Crystal & Symmetry & Case & Theory & Result \\
\hline
ScTi2Co2 & I4/mmm & - & r2SCAN & ε$_{2}$ at 3 eV excluding the intraband (Drude) term 18; ε$_{2}$ at 5 eV excluding the intraband (Drude) term 8.7 \\
RbNa2PSe4 & P-421c & - & r²SCAN+rVV10 shifted to the HSE06 gap & refractive index in the long-wavelength limit 2.15; high-frequency dielectric constant 4.61; n at 589 nm 2.25; birefringence in the long-wavelength limit 0.041; birefringence Δn at 589 nm 0.047; direct optical absorption onset E$_{onset}$ at 1 μm⁻¹ 3.20 eV \\
monoclinic Y$_{3}$Cu$_{4}$In$_{7}$ intermetallic & C2/m, no. 12 & - & r2SCAN & N(E$_{F}$) 0.31 per eV per atom \\
NaPtNpO6 & P-31c & - & r2SCAN & electron band mass 47.00 mₑ \\
weberite-type Ag$_{2}$NiCrF$_{7}$ & Imma, no. 74 & - & r²SCAN+U shifted to the HSE06 gap & refractive index in the long-wavelength limit 1.63; high-frequency dielectric constant 2.67; n at 589 nm 1.65; birefringence in the long-wavelength limit 0.018; birefringence Δn at 589 nm 0.019; Abbe's number 47 \\
orthorhombic rubidium beryllium chromium telluride RbBeCrTe$_{3}$ & Cmcm, no. 63 & - & r²SCAN+rVV10 & N(E$_{F}$) 0.14 per eV per atom \\
bismuth chromium uranium oxide (BiCrUO6) & P-31c, No. 163 & - & r²SCAN+U & convex hull distance ΔE$_{hull}$ 40 meV/atom; mass per unit volume 7.96 g/cm³ \\
monoclinic SbTeAt & C2/m, no. 12 & Sb-121 Moessbauer spectrometry & r²SCAN+rVV10 & Sb IS vs. InSb -5.73 mm/s; Sb quadrupole interaction eQV_zz 6.29 mm/s; principal EFG component V$_{zz}$ at the Sb site -14.3 ×10²¹ V/m²; η of the EFG at Sb 0.11 \\